Simulation summary

crystal	space group	functional	magnetic moment [μB per atom]
monoclinic hafnium molybdate	C2/c, no. 15	r2SCAN	0.00
GeSiB5	C2/m	r2SCAN+rVV10	0.00
Nb<sub>4</sub>MoGaAl<sub>2</sub>	I4/mcm, no. 140	r2SCAN	0.00
CaLaAs<sub>2</sub>	P6<sub>3</sub>/mmc, no. 194	r2SCAN	0.00